Calculated properties

We ran r2SCAN+rVV10 on ZrO2 with the tetragonal P42/nmc structure (clamped to the polar phase's (011) plane at +1% biaxial strain, in its own lowest orientation) (remark: not checked against measurements) and found that its average ion-clamped dielectric constant ε∞ is 5.05.